According to r2SCAN + spin-orbit coupling, conduction electrons in tetragonal Ca2MgBiN [P4/mmm] (remark: The undoped crystal's own electrons and holes change the coefficient by 10 μV/K or more up to 10¹⁹ per cm³ at 300 K, up to 10¹⁹ at 600 K and up to 10²⁰ at 900 K, and the second set's often at heavier doping and lower temperature too. Those values, of which some even have their sign reversed, hang on the overlap, and on giving electrons and holes the same relaxation time. r2SCAN can close a real gap. HSE06 gives these bands no gap) has a Seebeck coefficient at 900 K (doping 1e+18 per cm³) of 0 μV/K, a Seebeck coefficient at 900 K (doping 1e+19 per cm³) of -8 μV/K and a Seebeck coefficient at 900 K (doping 1e+20 per cm³) of -72 μV/K.
At the r2SCAN+rVV10 level, tetragonal Ba5Bi3O [I4/mcm] shows a mean phonon frequency (Ba) of 78 cm-1, a mean phonon frequency (Bi) of 60 cm-1 and a mean phonon frequency (O) of 288 cm-1.
At the r²SCAN level, orthorhombic CsBe4(BO3)3 [Pnma] (at T = 600 K) shows a lattice thermal conductivity (a) of 2.8 W/(m K), a lattice thermal conductivity (b) of 2.7 W/(m K) and a lattice thermal conductivity (c) of 2.1 W/(m K).
According to r²SCAN, triclinic La4Bi2O9 [P1] (remark: signs depend on the cell's orientation) has a piezoelectric strain coefficient (d31) of -6.0 pC/N, a piezoelectric strain coefficient (d32) of -2.1 pC/N, a piezoelectric strain coefficient (d33) of 0.6 pC/N, a piezoelectric strain coefficient (d34) of 4.5 pC/N, a piezoelectric strain coefficient (d35) of -20.9 pC/N and a piezoelectric strain coefficient (d36) of 14.2 pC/N.
According to r²SCAN, hexagonal MoRu7 [P-6m2] has a zero point swelling of 0.28 % of volume, a volume at 300 K of 13.82 Å³/atom, a density at 300 K of 12.07 g/cm³, a static bulk modulus of 327 GPa, a bulk modulus at 0 K of 323 GPa and a bulk modulus at 300 K of 318 GPa.
According to r²SCAN, ilmenite-type CuVO3 [R-3] has a mean electronic permittivity of 17.60, a mean static permittivity of 35.4, a mean polar phonon of 54 meV and a mean phonon of 44 meV.
At the HSE06 + spin-orbit coupling level, conduction electrons in Ruddlesden-Popper Sr2HfO4 shows a Seebeck coefficient at 600 K (doping 1e+18 per cm³) of -582 μV/K, a Seebeck coefficient at 600 K (doping 1e+19 per cm³) of -384 μV/K, a Seebeck coefficient at 600 K (doping 1e+20 per cm³) of -191 μV/K and a Seebeck coefficient at 600 K (doping 1e+21 per cm³) of -47 μV/K.
According to HSE06 + spin-orbit coupling, triclinic ZnInGaTe2Se2 [P1] has a undoped Seebeck coefficient with scattering by density of states (900 K) of -957 μV/K.
According to HSE06, anglesite (lead sulfate) [Pnma] has an electronic permittivity of 3.39, a refractive index of 1.84, a birefringence of 0.019, a reflectance below the gap of 0.087 and an electronic polarisability of 8.46 Å³ per formula unit. Measurements on it find a refractive index of 1.88 (anglesite, at 589 nm, birefringent) and a size of the birefringence of 0.017 (anglesite, at 589 nm, gamma minus alpha).
According to HSE06, hexagonal strontium hexaferrite (SrFe12O19) [P63/mmc] has an electronic permittivity of 5.56, a refractive index of 2.36, a birefringence of 0.141, a reflectance below the gap of 0.163 and an electronic polarisability of 50.0 Å³ per formula unit.
According to r2SCAN+rVV10, rhombohedral Rb4PbBr6 [R-3c] has a mean on site force constant (Rb) of 25 N/m, a mean on site force constant (Pb) of 76 N/m and a mean on site force constant (Br) of 33 N/m.
According to r²SCAN, the XPS Y 3d signal of tetragonal Y5Ir3 [P4/ncc] (reference: yttrium, in space group 194) has a binding energy from the Fermi level of 155.90 eV, a binding energy shift of 0.10 eV, an initial state part of the shift of -0.25 eV and a screening part of the shift of 0.35 eV.